First-principles data

With PBEsol+DMFT, we obtain for SrPdAs (I4_1md, No. 109) a long-time d-shell moment in the paramagnet (maximum over sites) of 0.021 Bohr magnetons, a maximum equal-time d-shell moment of 0.645 Bohr magnetons and a mass enhancement m*/m of 1.016.
Calculations on NiCuTe (F-43m, No. 216) ((001) in-plane biaxial strain of -1%) with PBEsol+DMFT yield a long-time d-shell moment in the paramagnet (maximum over sites) of 0.071 Bohr magnetons, a maximum equal-time d-shell moment of 0.927 Bohr magnetons and a mass enhancement m*/m of 1.200.
Calculations on Hf2TiAl (Fm-3m, No. 225) with PBEsol+DMFT yield a long-time d-shell moment in the paramagnet (maximum over sites) of 1.099 Bohr magnetons, a maximum equal-time d-shell moment of 1.884 Bohr magnetons and a mass enhancement m*/m of 2.030.
Calculations on LaYIrPd (F-43m, No. 216) with PBEsol+DMFT yield a long-time d-shell moment in the paramagnet (maximum over sites) of 0.000 Bohr magnetons, a maximum equal-time d-shell moment of 0.723 Bohr magnetons and a mass enhancement m*/m of 1.004.
Calculations on ZrCoGe (P4/nmm, No. 129) with PBEsol+DMFT yield a long-time d-shell moment in the paramagnet (maximum over sites) of 0.252 Bohr magnetons, a maximum equal-time d-shell moment of 1.431 Bohr magnetons and a mass enhancement m*/m of 1.282.
With PBEsol+DMFT, we obtain for Ta3Fe (P4/mmm, No. 123) a long-time d-shell moment in the paramagnet (maximum over sites) of 0.451 Bohr magnetons, a maximum equal-time d-shell moment of 1.815 Bohr magnetons and a mass enhancement m*/m of 1.359.
With PBEsol+DMFT, we obtain for NbSSe (P3m1, No. 156) a long-time d-shell moment in the paramagnet (maximum over sites) of 0.271 Bohr magnetons, a maximum equal-time d-shell moment of 1.709 Bohr magnetons and a mass enhancement m*/m of 1.187.
With PBEsol+DMFT, we obtain for CaPtFeSi2 (I-4m2, No. 119) a long-time d-shell moment in the paramagnet (maximum over sites) of 0.329 Bohr magnetons, a maximum equal-time d-shell moment of 1.732 Bohr magnetons and a mass enhancement m*/m of 1.308.
With PBEsol+DMFT, we obtain for TaNi5 (Cmmm, No. 65) a long-time d-shell moment in the paramagnet (maximum over sites) of 0.101 Bohr magnetons, a maximum equal-time d-shell moment of 1.030 Bohr magnetons and a mass enhancement m*/m of 1.420.
With PBEsol+DMFT, we obtain for NbPtAl2 (P4/mmm) (-1.5% uniaxial strain along [001]) a long-time d-shell moment in the paramagnet (maximum over sites) of 0.124 Bohr magnetons, a maximum equal-time d-shell moment of 1.709 Bohr magnetons and a mass enhancement m*/m of 1.084.
Calculations on MnCoZn4 (P4/mmm, No. 123) with PBEsol+DMFT yield a long-time d-shell moment in the paramagnet (maximum over sites) of 2.776 Bohr magnetons and a maximum equal-time d-shell moment of 3.089 Bohr magnetons.
With PBEsol+DMFT, we obtain for NbNi3Si4 (R3, No. 146) a long-time d-shell moment in the paramagnet (maximum over sites) of 0.090 Bohr magnetons, a maximum equal-time d-shell moment of 1.706 Bohr magnetons and a mass enhancement m*/m of 1.143.
With PBEsol+DMFT, we obtain for niobium (Nb) (Fddd, No. 70) a long-time d-shell moment in the paramagnet (maximum over sites) of 0.121 Bohr magnetons, a maximum equal-time d-shell moment of 1.741 Bohr magnetons and a mass enhancement m*/m of 1.119.
With PBEsol+DMFT, we obtain for HfV2WN4 (Pmm2, No. 25) (cell parameters taken from HfNb2WN4) a long-time d-shell moment in the paramagnet (maximum over sites) of 0.504 Bohr magnetons, a maximum equal-time d-shell moment of 1.777 Bohr magnetons and a mass enhancement m*/m of 1.523.
Calculations on ordered NbSe1.5Te0.5 (P-6m2, No. 187) with PBEsol+DMFT yield a long-time d-shell moment in the paramagnet (maximum over sites) of 0.330 Bohr magnetons, a maximum equal-time d-shell moment of 1.764 Bohr magnetons and a mass enhancement m*/m of 1.203.
Calculations on CaMo2O4 (I4_1/amd, No. 141) (+1.2% uniaxial deformation along [100]) with PBEsol+DMFT yield a long-time d-shell moment in the paramagnet (maximum over sites) of 1.692 Bohr magnetons and a maximum equal-time d-shell moment of 2.199 Bohr magnetons.
With PBEsol+DMFT, we obtain for FeIr7 (Fm-3m, No. 225) (remark: not the ground state) a long-time d-shell moment in the paramagnet (maximum over sites) of 1.616 Bohr magnetons, a maximum equal-time d-shell moment of 2.344 Bohr magnetons and a mass enhancement m*/m of 1.567.
Calculations on Ti3C (R-3c, No. 167) with PBEsol+DMFT yield a long-time d-shell moment in the paramagnet (maximum over sites) of 0.138 Bohr magnetons, a maximum equal-time d-shell moment of 1.609 Bohr magnetons and a mass enhancement m*/m of 1.207.
Calculations on nickel disilicide (NiSi2) (Fm-3m, No. 225) with PBEsol+DMFT yield a long-time d-shell moment in the paramagnet (maximum over sites) of 0.016 Bohr magnetons, a maximum equal-time d-shell moment of 0.971 Bohr magnetons and a mass enhancement m*/m of 1.060.
Calculations on CrB3 (R-3m, No. 166) with PBEsol+DMFT yield a long-time d-shell moment in the paramagnet (maximum over sites) of 0.063 Bohr magnetons, a maximum equal-time d-shell moment of 1.847 Bohr magnetons and a mass enhancement m*/m of 1.159.
With PBEsol+DMFT, we obtain for Pd2AgZn (P-1, No. 2) a long-time d-shell moment in the paramagnet (maximum over sites) of 0.008 Bohr magnetons, a maximum equal-time d-shell moment of 0.560 Bohr magnetons and a mass enhancement m*/m of 1.018.
With PBEsol+DMFT, we obtain for PtNi5 (P-6m2, No. 187) a long-time d-shell moment in the paramagnet (maximum over sites) of 0.449 Bohr magnetons, a maximum equal-time d-shell moment of 1.052 Bohr magnetons and a mass enhancement m*/m of 2.490.
Calculations on beta-molybdenum monoboride (Cmcm, No. 63) with PBEsol+DMFT yield a long-time d-shell moment in the paramagnet (maximum over sites) of 0.076 Bohr magnetons, a maximum equal-time d-shell moment of 1.718 Bohr magnetons and a mass enhancement m*/m of 1.087.
With PBEsol+DMFT, we obtain for Ca5VO6 (C2/m, No. 12) (+2% uniaxial deformation along [010]) (remark: not the ground state) a long-time d-shell moment in the paramagnet (maximum over sites) of 2.939 Bohr magnetons and a maximum equal-time d-shell moment of 3.006 Bohr magnetons.
With PBEsol+DMFT, we obtain for Ta2TiB6 (P6/mmm, No. 191) a long-time d-shell moment in the paramagnet (maximum over sites) of 0.061 Bohr magnetons, a maximum equal-time d-shell moment of 1.562 Bohr magnetons and a mass enhancement m*/m of 1.039.
With PBEsol+DMFT, we obtain for Rh3Al (P4/mbm, No. 127) a long-time d-shell moment in the paramagnet (maximum over sites) of 0.091 Bohr magnetons, a maximum equal-time d-shell moment of 1.250 Bohr magnetons and a mass enhancement m*/m of 1.172.
Calculations on AuMnO2 (C2/m) (on the lattice of AgMnO2) with PBEsol+DMFT yield a long-time d-shell moment in the paramagnet (maximum over sites) of 3.907 Bohr magnetons and a maximum equal-time d-shell moment of 3.983 Bohr magnetons.
Calculations on HfTiInAl (P4mm, No. 99) with PBEsol+DMFT yield a long-time d-shell moment in the paramagnet (maximum over sites) of 0.366 Bohr magnetons, a maximum equal-time d-shell moment of 1.673 Bohr magnetons and a mass enhancement m*/m of 1.230.
Calculations on Nb4W3Mo2 (P-3m1, No. 164) with PBEsol+DMFT yield a long-time d-shell moment in the paramagnet (maximum over sites) of 0.072 Bohr magnetons, a maximum equal-time d-shell moment of 1.736 Bohr magnetons and a mass enhancement m*/m of 1.053.
With PBEsol+DMFT, we obtain for HfNb4 (C2/m) a long-time d-shell moment in the paramagnet (maximum over sites) of 0.132 Bohr magnetons, a maximum equal-time d-shell moment of 1.746 Bohr magnetons and a mass enhancement m*/m of 1.097.
Calculations on Cr2FeAl (Pmmm, No. 47) ((001) in-plane biaxial strain of +1.2%) with PBEsol+DMFT yield a long-time d-shell moment in the paramagnet (maximum over sites) of 0.613 Bohr magnetons, a maximum equal-time d-shell moment of 2.091 Bohr magnetons and a mass enhancement m*/m of 1.653.
Calculations on V3S5Se (P3m1, No. 156) with PBEsol+DMFT yield a long-time d-shell moment in the paramagnet (maximum over sites) of 0.487 Bohr magnetons, a maximum equal-time d-shell moment of 1.828 Bohr magnetons and a mass enhancement m*/m of 1.490.